DFT results

We ran GGA-PBEsol on Na2H4O2BrI [Pmm2] and found that its formation enthalpy is -1.3 eV/atom.

When TiFe [Cmmm] is calculated with MACE-MPA-0 (machine-learned potential) (remark: without LO-TO splitting), the top zone-centre optical mode is 279 cm^-1.

We ran r²SCAN on Rb2Li4PSb [Pmm2] (constrained to the Cs2Li4PSb lattice) (remark: without LO-TO splitting) and found that its top zone-centre optical mode is 436 cm^-1.

We ran PET-OMat-S (machine-learned potential) on CuSbSe [Pmn21] and found that its volume per atom is 22 A^3/atom.